First-principles data

DFT-PBEsol gives a neutral vacant gallium site (VGa) (next to 6 Ga and 8 Rh) in ScRh4Ga3 [Pmmm, no. 47] (32-atom cell, from the pure elements) a formation energy E_f of 1.95 eV.
DFT (LDA) predicts that a neutral vacant oxygen site (VO) (next to 3 Sn and 1 Zn) in Sn2ZnO3 [Pmmn, no. 59] (24-atom cell, from the pure elements) (remark: doubtful: it includes the strain energy of another functional's geometry) has a formation energy E_f of 4.14 eV.
DFT-PBEsol predicts that a neutral vacant lead site (VPb) (next to 4 S and 2 Se) in ordered PbS0.75Se0.25 [P-1, no. 2] (32-atom cell, from the pure elements) (remark: doubtful) has a formation energy E_f of 2.05 eV.
PET-OMat-S (machine-learned potential) gives a neutral Hg-on-Mg antisite in MgHg3Se2Te2 [Cmm2] (32-atom cell, from the pure elements) a formation energy E_f of 1.71 eV.
DFT-HSE06 gives neutral chromium on the titanium site (CrTi) in Ti2CrCN2 [Immm, no. 71] (30-atom cell, from the pure elements) (remark: doubtful: it includes the strain energy of another functional's geometry) a formation energy E_f of 2.35 eV.
DFT-HSE06 gives a neutral vacant manganese site (VMn) in MnSe2O5 [C2/c, no. 15] (32-atom cell, from the pure elements) (remark: doubtful: two programs disagree under PBEsol) a formation energy E_f of 5.28 eV.
MACE-MPA-0+D3(BJ) (machine-learned potential) predicts that the neutral oxygen self-interstitial (O_i) in Sr3GeO5 [P-43m, no. 215] (36-atom cell, from the pure elements) has a formation energy E_f of -0.35 eV.
TM gives a neutral S interstitial in Cd2Zn4S3Se3 [P3m1] (48-atom cell, from the pure elements) (remark: doubtful: it includes the strain energy of another functional's geometry) a formation energy E_f of 1.11 eV.